DFT results

tetragonal ZnTe (zinc telluride) [No. 136], (100) slab, 18.5 Å thick film | vdW-DF2 (remark: doubtful: it includes the strain energy of another functional's geometry) | surface energy per unit area 0.14 J m⁻²; vs measured: ZnTe (F-43m): surface energy = 0.56 J/m² ((110) face, fracture energy, fracture experiments)
monoclinic Bi2Sb4Se3Te6 [No. 8], 2D sheet, 2L | PBEsol+D3(BJ) (remark: doubtful) | electron affinity 4.43 eV
RbLi2F3 [I4/mmm] | PET-MAD-S 1.6 (machine-learned potential) | C44 20.96 GPa | polycrystalline Poisson's ratio ν (Hill average) 0.317
monoclinic Ga5Al2P4Sb3 [No. 8], neutral antisite Ga on the P sublattice (site 1 of 4), 42-atom supercell | r2SCAN meta-GGA | average outward displacement of the defect's nearest neighbors 0.038 Å | maximum change in position of a host atom 0.074 Å
Pd5SnSe [P4/mmm] | GGA-PBEsol | electronic DOS in a window of about ±0.4 eV centered on the Fermi energy 0.570 states/eV per atom
MgZn4O5 [Immm], Ga substituting for Zn (site 1 of 2), 1 in 20 | r2SCAN meta-GGA | cell parameter a 3.023 Å | b 4.261 Å | cell length c 15.11 Å | average distance from the impurity site to the 6 nearest atoms 2.029 Å | volume change per atom 0.968 %
tetragonal YNbSi (yttrium niobium silicide) [No. 129], Sc atom occupying a Nb lattice site, 1/8 substitution | r2SCAN meta-GGA | electronic DOS in a window of about ±0.4 eV centered on the Fermi energy 0.742 states/eV per atom
monoclinic SrCO3 (strontium carbonate) [No. 11], (010) slab, 10.1 Å thick film | TPSS | electron affinity 1.65 eV
TbSeO3Cl [Pnma], (010) surface, 7.0 Å film | r2SCAN meta-GGA | magnetization M 1.00 μB per atom
Na5LiBi2O8 [Cmmm] | DD-r²SCANH | theoretical E_g 2.95 eV
trigonal intermetallic Ti2Co3Ga(10-10) slab [No. 164], 3.5 Å thick film | PBEsol+DMFT | maximum PM-phase persistent d-shell moment 0.618 μ_B | instantaneous d-shell moment (maximum over sites) 1.627 μ_B | quasiparticle mass enhancement 1.603
Pt2Te [P63/mmc], (0001) surface, 13.0 Å film | PET-OMat-S (machine-learned potential) | surface energy per unit area 1.75 J m⁻²
tetragonal intermetallic YRuZn2 [No. 139], neutral antisite Y on the Zn sublattice, 32-atom supercell, referenced to the pure elements | optPBE-vdW (remark: doubtful: it includes the strain energy of another functional's geometry) | defect formation enthalpy ΔH_f 1.50 eV
intermetallic Pd2Ni, (001) surface slab, thickness ≈ 12 Å, indexed as {110} in the underlying cubic cell, Pt substituted for the outermost Pd | mBEEF | work function 5.18 eV
monoclinic Li3SbO4 (lithium orthoantimonate) [No. 13], (110) slab, 7.6 Å thick film | r2SCAN meta-GGA | surface energy per unit area 1.73 J m⁻²
monoclinic intermetallic CaAu3Sn3(110) slab [No. 11], 8.0 Å thick film | HSE06 hybrid DFT | work function 3.97 eV
YRhZn4 [F-43m] | GGA-PBEsol | compression modulus 124 GPa
KBaVF6 [P3m1], neutral F vacancy (site 2 of 2), 27-atom cell | HSE06 hybrid DFT | theoretical ε(lowest unoccupied) − ε(highest occupied) 0.358 eV | total spin moment m_s of the cell 7 μ_B | highest spin moment of any atom 2.247 μ_B
monoclinic ordered In0.6Ga0.4As0.8Sb0.2 [No. 8], neutral As vacancy (site 3 of 4), 30-atom supercell, referenced to the pure elements | GGA-PBEsol | defect formation enthalpy ΔH_f 2.42 eV
Pd2CuSn4 [R-3m], (10-11) surface, 7.4 Å film | HSE06 hybrid DFT | work function 4.31 eV
trigonal SrMg2H6 (strontium magnesium hydride) [No. 162], Au atom occupying a Mg lattice site, 1/6 substitution | DFT-LDA | total spin moment m_s of the cell 0.936 μ_B | highest spin moment of any atom 0.208 μ_B
monoclinic intermetallic NbRh(110) slab [No. 11], 9.5 Å thick film | PET-OMAD-S (machine-learned potential) | surface energy per unit area 2.25 J m⁻²
cubic intermetallic BaCaZnIn(110) slab [No. 216], 11.1 Å thick film | HSE06 hybrid DFT (remark: doubtful) | electronic DOS in a window of about ±0.2 eV centered on the Fermi energy 0.549 states/eV per atom
rhombohedral SrZnO2 (strontium zinc oxide) [No. 166], (11-20) slab, 5.7 Å thick film | EV93 | electron affinity 1.88 eV